Computed values

[DD-PBE0 on HSE06 geometries] beta-gallium sesquioxide in C2/m, #12, vacancy–nitrogen defect pair (V_Ga–N_O), charge +3, spin 1/2, on the Ga site with 4 O at a mean 1.84 Å and the O site with 3 Ga at a mean 1.91 Å, about Cs symmetry, nucleus: Ga with 5 O at 1.89 to 2.05 Å, 3.52 Å from the atom with the most spin, mean of 2 alike: e²qQ/h for ⁶⁹Ga = 30.1 MHz, atomic spin population (Voronoi partitioning) = 0.004 electrons